crystal	space group	case	theory	remark	result
Mo	Im3̄m, cubic	Hf_Mo at the (112) CTB	RPBE on r2SCAN geometries	not checked against measurements	segregation energy at the site closest to the fault plane (negative = bound) -0.047 eV
Pt in place of one Ir atom in the top plane of the Ir(111) surface	-	-	rev-vdW-DF2	-	height of Pt relative to the top atomic plane of the clean surface 0.10 Å; Pt offset from the lattice site 0.10 Å; distance between Pt and the closest Ir atom 2.76 Å; Bader net atomic charge Q(Pt) -0.20 e; Δr_max (host atoms) 0.03 Å
inward diffusion of H at the ferromagnetic Co(0001) surface	-	2.1 H atoms/nm², from its most stable site on the surface to that up to 2.15 Å deep	RPBE on rescaled rev-vdW-DF2 geometries	-	overall electronic energy barrier (w/o ZPVE) 0.92 eV
gas-phase reaction Ru(tmm)(CO)2 + Si(OH)(CH3)(OSiH3)2 → RuH(OSi(CH3)(OSiH3)2)(tmm)(CO)2	-	second reactant: a molecular model of a silanol beside a methyl; surface modeled: a low-k organosilicate; tmm: trimethylenemethane	PBE0-D3(BJ)//ωB97X-D3(BJ)	not checked against measurements; the pair has a much lower bound form, so the molecule may stay on the site instead; a species has a lower, rearranged form; a species is a high-lying triplet, not what would really form	ΔHr(T = 298 K) 140.8 kJ mol⁻¹
amorphous indium gallium zinc oxide with an atomic ratio of In:Ga:Zn = 5:1:3	-	In atom (bonded to 5 O; 3.64 Å from the defect) at an O vacancy holding two H (charge +2; as one H on metal and a hydroxyl; the missing O was bonded to 3 In and 1 Ga; nearest metals Ga at 1.8 Å, In at 2.3 Å, In at 2.3 Å, In at 2.3 Å and In at 3.5 Å)	HSE06 on r2SCAN geometries	such values missed their lab check, which had only other elements; a learned potential made the glass	¹¹⁵In NQCC (C_Q) 149 MHz
clean GaN(10-10)	-	reaction NH3(g) → NH2* + H* (dissociative adsorption; NH2 goes to the Ga atom and H to the N atom) at two bonded surface atoms (bare Ga and bare N), 1.32 nm² cell	HSE06-D3(BJ)//r2SCAN+rVV10	r2SCAN+rVV10 missed its lab check on barriers	activation energy with respect to the adsorbed reactant 0.84 eV; ΔE‡ measured from the infinitely separated reactants -0.80 eV
aqueous Ge(OH)₃-Cl + H2O reaction (Ge-Cl cleavage)	-	neat H₂O, associative path, 3 added explicit H₂O	ωB97M-V/C-PCM//B3LYP-D4	this method missed its lab check; the change with temperature is unreliable	log10 of the Eyring rate constant per bond (s⁻¹) in pure water at 80 °C 7.3; log10 of the Eyring rate constant per bond (s⁻¹) in pure water at 160 °C 6.5
monoclinic Hf₀.₅Zr₀.₅O₂, space group P21/c, doped with scandium (12.5% of cation sites) and containing 3.12% compensating oxygen vacancies	-	on a (001) polar-phase template at +2% epitaxial strain, in its own energetically favored orientation, one Hf₁₄Zr₁₄Sc₄O₆₂ quasirandom configuration	r2SCAN+rVV10	not checked against measurements	computed band-gap energy (counting any defect levels) 3.85 eV
otherwise clean Si₀.₅Ge₀.₅(001)-(2×1) coherently strained to Si (−2.0% strain)	-	reaction BH* → B* + H* (decomposition of an adsorbed fragment; the group's H moves to a surface Ge atom that is bonded to its site) bridging neighbouring atoms of two dimers in one row (Si and Si), 2.36 nm² surface cell	r2SCAN+rVV10	one random arrangement of the alloy; the reference surface relaxed to a lower form; the surface rearranged as it relaxed	R(H-Ge) in the transition-state geometry, new bond 1.69 Å; TS bond length of the B–H bond that is cleaved 1.71 Å; lower bound on the imaginary frequency of the transition state 812 cm-1
decomposition of adsorbed Al(CH₃CH(CH₂)CH₃)Cl to adsorbed AlCl and CH₃CH(CH₂)CH₃ on the Al/Rh termination of RhAl(110)	-	-	optB88-vdW//rev-vdW-DF2	the same calculation in rev-vdW-DF2 missed its lab check	transition-state energy relative to the adsorbed reactant 0.51 eV
pseudomorphic Cu on bare TiC(100)	-	-	PBEsol	the same calculation in r2SCAN+rVV10 missed its lab check on wetting	energy change per atom on transferring metal from its unstrained bulk to monolayer 1 (negative when it wets) 0.81 eV; differential formation energy per atom of monolayer 2 (reference: unstrained bulk metal) -0.42 eV; differential formation energy per atom of monolayer 3 (reference: unstrained bulk metal) 0.25 eV; surface energy change Δγ at 1 ML, with the film metal referenced to its bulk 1.38 J/m²; cohesive energy per atom of the first monolayer on the substrate, including film–substrate bonding, vs. free atoms (positive = bound) 3.27 eV
OH-terminated amorphous SiO₂ (4.1 OH nm⁻²)	-	Mo(CO)6 adsorbed on a full inhibitor layer of methanesulfonic acid (bound by MeSO3H + OH* → CH3SO3* + H2O; 3.4 per nm²), less one molecule per cell,, cell footprint 1.45 nm², gas pressure set to 10 Pa	transition-state theory on optB88-vdW//r2SCAN+rVV10	not checked against measurements; one patch of a glass that a learned potential made; the slab has a lower form; with estimated vibrations	log10 of the equilibrium fractional coverage by the intact molecule at 250 °C, ignoring reactions -2.6